B2BaRh3 (P6/mmm) was studied in r²SCAN+SOC, where its density of states within about 0.2 eV of the Fermi energy equals 0.290 states/eV per atom.
Within PBEsol, hafnium germanate (I4_1/amd) is found to have a Debye temperature from elastic constants of 513.0 K.
Within HSE06, AlInMn2 (P4/mmm) (lattice fixed to that of Mn2InGa) (remark: doubtful; without LO-TO splitting) is found to have a top zone-centre optical mode of 240 cm⁻¹.
MoS8W2Zr (P3m1) was studied in GFN1-xTB (tight binding) (remark: doubtful: it relaxed to a cell whose proportions differ from the given one's by over 8%), where its volume equals 18.2 Å3/atom.
Ca2YS3 (P-3m1) (-3% uniaxial strain along [0001]) was studied in r²SCAN+D3(BJ), where its density of states within about 0.2 eV of the Fermi energy equals 0.223 states/eV per atom, its strain energy equals 6.205 meV/atom and its σ (uniaxial, tension positive) equals -2.968 GPa.
carbon ditelluride (Ibam) was studied in M06-SX, where its calculated minimum direct band gap equals 0.835 eV.
Al2CoFe5V4 (I4/mmm) was studied in r2SCAN (remark: doubtful), where its volume equals 11.6 Å3/atom.
Within SCAN+rVV10, Rh6GaSn (Cmmm) is found to have an E_form of -0.28 eV/atom.
Within r2SCAN, Ba2Bi2Ca (P-3m1) is found to have an incompressibility of 26 GPa.
Within PBEsol, AgCd2InS4 (I-42m) (at 3 GPa) is found to have a volume of 23.2 Å3/atom.
Within PBEsol, Po2SSeZn4 (I-4) (uniaxially strained by +2% along [110]) is found to have a volume of 25.5 Å3/atom.
Within PBEsol, ScIr2Ga4 (R-3m) is found to have an incompressibility of 154 GPa.